TiV7C8 (space group Fm-3m) / r²SCAN / E_f -0.6 eV/atom
Sr2AuReO6 (space group P21/c) / HSE06 / computed Eg 3.2 eV
AgNiCo4S8 (space group F-43m) / r²SCAN / bulk modulus K 107 GPa
Sr20Ge11 (space group Amm2), (110) surface / r²SCAN (remark: perhaps lowered by a distortion) / specific surface energy 0.6 J/m^2